DFT results

| crystal | system | functional | remark | smallest-magnitude principal value of the ⁶⁹Ga hyperfine tensor [MHz] | ⁶⁹Ga A-tensor eigenvalue of intermediate magnitude [MHz] | ⁶⁹Ga principal hyperfine coupling constant (largest in magnitude) [MHz] |
|---|---|---|---|---|---|---|
| α-GaN | N vacancy defect adjacent to a Cd dopant on a Ga site (Vac_N–Cd_Ga), charge +1, spin 1/2, about Cs symmetry, nucleus: Ga with 4 N at 1.93 to 1.99 Å, 6.23 Å from the atom with the most spin, mean of 2 alike | HSE | this charge is never the stable one; rough, as it's sensitive to the k-mesh; the isotropic part lacks core polarization | 20.2 | 20.5 | 24.7 |